Ni₂PtAl [I4̄m2] was studied in r2SCAN meta-GGA, where its calculated bandgap energy equals 0.00 eV.
Within r2SCAN meta-GGA, Ca₃LaS₄ [Cmmm] is found to have an interband ε_2 at 3 eV of 0.26 and an interband ε_2 at 5 eV of 4.2.
Within r2SCAN+rVV10, C₁₀H₁₅NO₂S [P2₁] is found to have an effective mass of electrons of 7.40 m_e.
The Mössbauer signal from 119Sn nuclei in Sr₂Cu₃Sn₅ [Ibam] was studied in r2SCAN meta-GGA, where its mean IS (vs. CaSnO₃ or SnO₂) equals 2.07 mm/s.
Ba₄PdCu [P2/m] was studied in r2SCAN+rVV10, where its Ba 5d projected DOS at the Fermi level (states/eV per Ba atom) equals 0.81, its Pd 4d projected DOS at the Fermi level (states/eV per Pd atom) equals 0.036 and its Cu 3d projected DOS at the Fermi level (states/eV per Cu atom) equals 0.020.
Within r2SCAN meta-GGA, Hf₃Ir₂Si₃ [Cmcm] is found to have a 5d orbital population per Hf atom (occupied states) of 3.1, an occupied Hf 5d band centre relative to E_F of -2.67 eV, a 5d orbital population per Ir atom (occupied states) of 8.0, an occupied Ir 5d band centre relative to E_F of -3.76 eV, a 3p orbital population per Si atom (occupied states) of 2.9 and an occupied Si 3p band centre relative to E_F of -4.27 eV.
Ba2Au4AlSi3 [P-4m2] was studied in r2SCAN meta-GGA, where its optical reflectivity R at 450 nm equals 48 %, its optical reflectivity R at 550 nm equals 48 %, its optical reflectivity R at 633 nm equals 54 % and its optical reflectivity R at 650 nm equals 54 %.
YFe₂Al [Pmma] was studied in r2SCAN meta-GGA, where its magnetization equals 0.71 T and its spin polarisation P(E_F) equals -9 %.
CaZn₆Ga₆ [Immm] was studied in r2SCAN meta-GGA, where its incompressibility equals 70 GPa.
Hf₄MnRu₃ [P4/mmm] was studied in r2SCAN meta-GGA, where its 5d orbital population per Hf atom (occupied states) equals 2.9, its occupied Hf 5d band centre relative to E_F equals -2.52 eV, its 3d orbital population per Mn atom (occupied states) equals 6.0, its occupied Mn 3d band centre relative to E_F equals -1.10 eV, its 4d orbital population per Ru atom (occupied states) equals 7.4 and its occupied Ru 4d band centre relative to E_F equals -2.58 eV.
La4PdC [C2/c] was studied in r2SCAN meta-GGA, where its maximum ρλ over the transport axes equals 39.0 ×10⁻¹⁶ Ω m² and its spin polarization of the current equals 13 %.
Mn(HF₂)F₃ [C2/c] was studied in r2SCAN+U+rVV10, where its electron density-of-states effective mass equals 7.1 m_e, its conduction-band effective DOS at 300 K equals 4.8e+20 cm⁻³, its CB1–CB2 separation within the CBM spin channel equals 1.23 eV, its exchange splitting between the conduction band minima of the two spin channels equals 1.39 eV, its effective mass (holes) equals 7.1 m_e and its density-of-states mass m_d* for holes equals 4.8 m_e.
Within r2SCAN meta-GGA, SrEu(OH)₂Br₂ [Cm] is found to have a magnetization of 0.53 T.
Within r2SCAN+rVV10, RbAgZrBr₆ [P3̄1c] is found to have a Zr–Br nearest-neighbor distance of 2.64 Å, an Ag–Br nearest-neighbor distance of 2.86 Å and a Rb–Br nearest-neighbor distance of 3.35 Å.
Within r2SCAN meta-GGA, SrSc2Pt9 [R-3m] is found to have a Sr 4d projected DOS at the Fermi level (states/eV per Sr atom) of 0.39, a Sc 3d projected DOS at the Fermi level (states/eV per Sc atom) of 0.75 and a Pt 5d projected DOS at the Fermi level (states/eV per Pt atom) of 0.60.
Within r2SCAN meta-GGA, ZrAuZnGa [Pmmm] is found to have a magnitude of e²qQ/h at the Zn site of 10.0 MHz, a highest pure quadrupole resonance frequency of zinc of 2.99 MHz, a principal EFG component V_zz at the Ga site of 9.93 ×10²¹ V/m², an EFG asymmetry parameter η at the Ga site of 0.42, a magnitude of e²qQ/h at the Ga site of 41.1 MHz and a highest pure quadrupole resonance frequency of gallium of 21.1 MHz.
Ti2V2N3 [C2/m] was studied in r2SCAN meta-GGA, where its volume equals 10.1 Å^3/atom.
Within r2SCAN meta-GGA, Ba₈PtAg₂In [P2/m] is found to have a mean net atomic charge of Ba from Bader analysis of 0.93 e, a mean net atomic charge of Pt from Bader analysis of -1.99 e, a mean net atomic charge of Ag from Bader analysis of -1.64 e and a mean net atomic charge of In from Bader analysis of -2.13 e.
Within r2SCAN+rVV10, Ba₄BiSbN [I4mm] is found to have a 5p orbital population per Ba atom (occupied states) of 6.0, an occupied Ba 5p band centre relative to E_F of -13.08 eV, a 6s orbital population per Bi atom (occupied states) of 1.8, an occupied Bi 6s band centre relative to E_F of -9.23 eV, a 6p orbital population per Bi atom (occupied states) of 4.7 and an occupied Bi 6p band centre relative to E_F of -0.66 eV.
AgCuIn₂S₄ [I4̄] was studied in r2SCAN meta-GGA, where its principal EFG component V_zz at the S site equals -6.95 ×10²¹ V/m², its EFG asymmetry parameter η at the S site equals 0.69, its magnitude of e²qQ/h at the S site equals 11.7 MHz and its highest pure quadrupole resonance frequency of sulfur equals 6.28 MHz.
Within r2SCAN+U, NaNiTc₂O₈ [C2/m] is found to have a Ni local moment of 1.61 μB and a Tc local moment of -0.18 μB.
Within r2SCAN+U, Cr(Se₂O₅)(HSeO₃) [P2₁/c] is found to have an effective mass of electrons of 5.00 m_e.
AgMnCr₄S₈ [F4̄3m] was studied in r2SCAN meta-GGA, where its real relative permittivity (n² − k²) at 633 nm equals 11 and its imaginary part of the relative permittivity at 633 nm equals 4.8.
CaNiSiO₄·H₂O [Cc] was studied in HSE06 hybrid DFT, where its maximum absolute local magnetic moment on Ni (atomic-sphere integration) equals 1.67 μB.
Ti3ZnC [Pm-3m] was studied in r2SCAN meta-GGA, where its wavelength at the reflectance minimum equals 400 nm and its R_min at the reflectivity dip equals 47 %.
SrMnO(BO₃) [Pnma] was studied in r2SCAN+U, where its elastic tensor component C44 equals 91.3 GPa, its elastic tensor component C55 equals 47.3 GPa and its elastic tensor component C66 equals 21.9 GPa.
ZrFeCoSi₂ [I4̄m2] was studied in r2SCAN meta-GGA, where its optical reflectivity R at 450 nm equals 41 %, its optical reflectivity R at 550 nm equals 41 %, its optical reflectivity R at 633 nm equals 47 % and its optical reflectivity R at 650 nm equals 47 %.
Na₂LaBiSe₄ [P2/m] was studied in r2SCAN+rVV10, where its ⟨V_Bader⟩(Na) equals 9.8 Å^3, its ⟨V_Bader⟩(La) equals 21.8 Å^3, its ⟨V_Bader⟩(Bi) equals 23.7 Å^3 and its ⟨V_Bader⟩(Se) equals 38.2 Å^3.
C₇H₅FN₂S [P2₁/c] was studied in r2SCAN+rVV10, where its electron mass parallel to the c-axis equals 11 m_e and its electron effective mass along the b axis equals 20 m_e.
KLiNp2Cl8 [P-1] was studied in r2SCAN+rVV10, where its Np local moment equals 3.66 μB.
AcZrSbO₆ [P3̄1c] was studied in HSE06 hybrid DFT, where its calculated direct gap E_g^dir equals 5.18 eV, its calculated SOC-corrected band gap equals 5.10 eV and its calculated smallest direct gap including spin–orbit coupling (SOC) equals 5.10 eV.
V₂W₅ [C2/m] was studied in r2SCAN meta-GGA (remark: metallic, and in good metals electrons carry most of the heat), where its Pugh ratio (K/G) equals 2.38, its longitudinal speed of sound equals 5.26 km s⁻¹, its v_t equals 2.73 km s⁻¹, its average sound velocity equals 3.05 km s⁻¹, its Θ_D equals 368 K and its theoretical minimum κ_L equals 0.98 W m-1 K-1.